Simulation summary

[r2SCAN+DMFT at 600 K with no U on the anions, paramagnetic] Ni11GaGe4Si2O24 [P-3m1], double counting: following, bands: r2scan, kelvin: 600, wavelength: 5000: lowest plasmon energy ħω_p from DMFT (highest-conductivity or averaged polarization) = 1.13 eV
[PBEsol+DMFT at 600 K with no U on the anions, paramagnetic, at long wavelengths] FeVO4 [P-1], double counting: following, bands: pbesol, kelvin: 600, wavelength: 633: DMFT refractive index n in the long-wavelength limit = 2.84
[DFT-r2SCAN] orthorhombic Y2TiO5 (210): ionization potential = 6.58 eV
[AMSET without the carriers' screening of phonons (r2SCAN's bands fitted to HSE06's, with spin-orbit coupling)] Cs2PtIr2Te6 [P-31m], temperature: 300, bands: hse06, carriers: holes, doping: 19: S (AMSET, p = 10¹⁹ cm⁻³, T = 300 K) = 331 μV K⁻¹, maximum p-type power factor at 300 K from AMSET = 6.3 μW/(cm K²), (S²σ)_max for hole doping along the highest-PF axis (AMSET, T = 300 K) = 9.4 μW/(cm K²), AMSET peak σS² along the most favorable axis divided by σS² along the least favorable axis at equal p-type doping and 300 K = 184.8, peak p-type ZT at 300 K with an assumed lattice thermal conductivity = 0.16
[DFT-r2SCAN] LuBiCl6 [Amm2]: net magnetization = 0.00 Bohr magnetons per atom
[DFT-r2SCAN] SrRhAl4Si2 [P4/mmm]: K0 = 69 GPa
[DFT-HSE06] TaBO4 [I41/amd], temperature: 300: lattice part of the thermal conductivity parallel to c at 300 K (Boltzmann transport theory, HSE06 hybrid DFT) = 55.92 W/(m·K)
[DFT-r2SCAN] TiCuAl4 [I4/mmm]: r2SCAN electron-phonon resistivity at 300 K in the lowest-resistivity direction = 12.71 μΩ-cm, ρ_max/ρ_min over crystal directions in r2SCAN = 2.57, ρph(77 K) from Ziman's formula with r2SCAN = 1.49 μΩ-cm, phonon-limited temperature coefficient of resistivity α (r2SCAN, 300 K) = 0.402 % per K, τ_Drude (300 K, r2SCAN) = 13.9 fs, unscreened plasma frequency ωp from the r²SCAN functional = 4.70 eV
[r2SCAN+rVV10] MgSn4Te5 [C2/m]: cell volume per atom = 30.8 Å³ per atom
[r2SCAN+rVV10] SnS2 [R-3m]: rigidity modulus = 23 GPa, E = 57 GPa
[DFT-r2SCAN] CdBe3Te4 (102) [I-42m]: surface energy = 0.34 J m⁻²
[DFT-r2SCAN] Mn2GeAs3 [Imm2]: cell volume per atom = 23.3 Å³ per atom